DFT results

According to r2SCAN+rVV10, C4H5N3O5 (Cmc21) has an electron effective mass along [001] of 2.1 mₑ, an electron effective mass me* along the a direction of 3.5 mₑ and a me* along b of 41 mₑ.
At the r2SCAN meta-GGA level, CaZn(CO3)2 (R-3) shows a mn* parallel to the (001) plane of 0.82 mₑ and an electron effective mass along [001] of 2.2 mₑ.